Computed values

According to r²SCAN, NbIrB (space group Pnma, orthorhombic) has a density of 13.05 g/cm³, an energy above competing phases of 116 meV/atom, a cohesive energy of 7.23 eV/atom and a states at Fermi level of 0.52 per eV per atom.

According to r²SCAN+rVV10, ScTaO$_2$F$_4$ (space group Amm2, orthorhombic) has a density of 4.46 g/cm³, an energy above competing phases of 84 meV/atom and a cohesive energy of 6.42 eV/atom.

At the r²SCAN level, MgRhSb (space group F-43m) shows a density of 6.93 g/cm³, an energy above competing phases of 31 meV/atom, a cohesive energy of 3.81 eV/atom and a states at Fermi level of 0.56 per eV per atom.

According to r²SCAN, SrMgGa (space group P4/nmm, tetragonal) has a density of 3.62 g/cm³, an energy above competing phases of -25 meV/atom, a cohesive energy of 2.50 eV/atom and a states at Fermi level of 0.55 per eV per atom.

According to r²SCAN, LiTlO$_2$ (space group R$\bar{3}$m, rhombohedral) has a density of 8.47 g/cm³, an energy above competing phases of 35 meV/atom and a cohesive energy of 3.55 eV/atom.

At the r²SCAN+rVV10 level, CaN2 (space group C2/c) shows a density of 2.98 g/cm³, an energy above competing phases of -81 meV/atom, a cohesive energy of 4.64 eV/atom and a states at Fermi level of 0.42 per eV per atom.

According to r²SCAN, CuAu3 (space group Pm-3m) has a density of 16.78 g/cm³, an energy above competing phases of 16 meV/atom and a states at Fermi level of 0.25 per eV per atom.

At the r²SCAN+rVV10 level, PdPt$_2$S$_6$ (space group P$\bar{3}$m1, trigonal) shows a density of 6.87 g/cm³, an energy above competing phases of 32 meV/atom and a cohesive energy of 4.28 eV/atom.

At the r²SCAN level, CsCuSe (space group Cmcm) shows a density of 4.39 g/cm³, an energy above competing phases of 65 meV/atom and a cohesive energy of 3.16 eV/atom.

At the r²SCAN+rVV10 level, ZnSb2 (space group Pna21) shows a density of 5.58 g/cm³, an energy above competing phases of 11 meV/atom and a cohesive energy of 2.47 eV/atom.

According to r²SCAN, Er$_2$NiGa$_3$ (space group Cm, monoclinic) has a density of 9.04 g/cm³, an energy above competing phases of 25 meV/atom and a states at Fermi level of 0.39 per eV per atom.

According to r²SCAN+D4, Hg$_3$BrF$_5$ (space group Cm, monoclinic) has a density of 8.46 g/cm³ and an energy above competing phases of 58 meV/atom.

According to r²SCAN+rVV10, LiLuTe2 (space group R-3m) has a density of 6.63 g/cm³, an energy above competing phases of 7 meV/atom and a cohesive energy of 4.25 eV/atom.

At the r²SCAN level, L10 PdCd shows a density of 10.75 g/cm³, an energy above competing phases of -51 meV/atom, a cohesive energy of 3.05 eV/atom and a states at Fermi level of 0.23 per eV per atom.

At the r²SCAN level, Rb$_3$MoO$_3$F$_3$ (space group R3, rhombohedral) shows a density of 4.00 g/cm³, an energy above competing phases of -26 meV/atom and a cohesive energy of 4.56 eV/atom.

At the GGA-PBE level, CoNiCuAl3 (space group P2/m) shows a density of 5.02 g/cm³, an energy above competing phases of 141 meV/atom, a cohesive energy of 4.30 eV/atom and a states at Fermi level of 0.47 per eV per atom.

At the r²SCAN+rVV10 level, K$_3$InBr$_2$Cl$_2$ (space group Cmmm, orthorhombic) shows a density of 2.90 g/cm³, an energy above competing phases of 43 meV/atom and a cohesive energy of 3.16 eV/atom.

According to r²SCAN+D4, Nb$_2$Te$_4$O$_{13}$ (space group P2$_1$/c, monoclinic) has a density of 5.12 g/cm³.

According to r²SCAN, CaBi (space group P63/mmc) has a density of 5.95 g/cm³, an energy above competing phases of -14 meV/atom, a cohesive energy of 3.12 eV/atom and a states at Fermi level of 0.26 per eV per atom.

At the r²SCAN level, Ba$_2$Rh$_3$PdH (space group R3m, rhombohedral) shows a density of 8.92 g/cm³, a cohesive energy of 4.16 eV/atom and a states at Fermi level of 0.51 per eV per atom.

At the optB86b-vdW level, NaSbTe2 (space group R-3m) shows a density of 5.28 g/cm³. Experimentally, NaSbTe2 (cubic, Fm-3m) has a density of 5.24 g/cm³ (calculated from lattice parameters; quenched, metastable).

According to r²SCAN+rVV10, sodium trithiophosphate (space group Cmc2$_1$, orthorhombic) has a density of 2.22 g/cm³, an energy above competing phases of -7 meV/atom and a cohesive energy of 3.79 eV/atom.

According to r²SCAN, CsRu$_2$B$_2$ (space group I4/mmm, tetragonal) has a density of 5.72 g/cm³, a cohesive energy of 5.17 eV/atom and a states at Fermi level of 0.366 per eV per atom.

At the r²SCAN level, Ti$_2$NiBe$_3$ (space group R$\bar{3}$m, rhombohedral) shows a density of 4.44 g/cm³, an energy above competing phases of 14 meV/atom, a cohesive energy of 4.55 eV/atom and a states at Fermi level of 0.82 per eV per atom.